{"compound": "Pb₆S₅", "space_group": "C2/m, no. 12", "system": "(131)-oriented surface", "method": "r2SCAN+rVV10", "surface energy σ [J/m2]": 0.34}
{"compound": "La3GaO6", "space_group": "Cmc21", "method": "Boltzmann equation in r2SCAN", "Wigner coherence term as a fraction of the total lattice thermal conductivity at 300 K (r2SCAN, Boltzmann transport) [%]": 11.48, "r2SCAN Boltzmann-transport lattice thermal conductivity anisotropy (highest/lowest direction) at 300 K": 1.65, "minimum over directions of the lattice thermal conductivity κ_l at 300 K from r2SCAN Boltzmann transport [W/mK]": 2.54, "⟨Γ/ω⟩ (phonon BTE, r2SCAN, 300 K) [%]": 2.58, "average κ_L at 300 K (BTE, r2SCAN) [W/mK]": 3.23}
{"compound": "AgMgInSe₃", "space_group": "C222₁, no. 20", "method": "r2SCAN+rVV10", "computed smallest valence-to-conduction band separation at the same k-point [eV]": 1.17}
{"compound": "Hf₄TaN₄", "space_group": "I4/m, no. 87", "method": "r2SCAN+rVV10, from the optical spectrum", "intraband plasma frequency [eV]": 3.72}
{"compound": "MgCdTe₂", "space_group": "R3m, no. 160", "method": "DFT-r2SCAN", "K_0 [GPa]": 39}
{"compound": "La₃PtSi₂", "space_group": "Pnma, no. 62", "method": "isotropic Eliashberg theory in PBEsol", "superconducting transition temperature from isotropic Eliashberg theory [K]": 0.4}
{"compound": "CuP₃O₉", "space_group": "P2₁2₁2₁, no. 19", "system": "(021)-oriented surface", "method": "r2SCAN+U", "ionization potential [eV]": 8.48}
{"compound": "TlFeMo₂O₈", "space_group": "P3̄, no. 147", "system": "(0001)-oriented surface", "method": "r2SCAN+U", "surface energy σ [J/m2]": 0.19}